Task: estimate the DFT (r2SCAN) result for Mg₂Cu₅Zn₅ (Pmmm).
Answer: intensity reflection coefficient at 450 nm 62 %, intensity reflection coefficient at 550 nm 78 %, intensity reflection coefficient at 633 nm 77 % and intensity reflection coefficient at 650 nm 77 %